Computed values

vdW-DF3-opt2 run on BeZn3Se4 in I-42m finished: ΔE_f = -0.7 eV per atom